[DFT-PBE] ZnSiN₂(11-20) (P3m1), 6.2 Å thick film: conduction band minimum below the vacuum level = 4.13 eV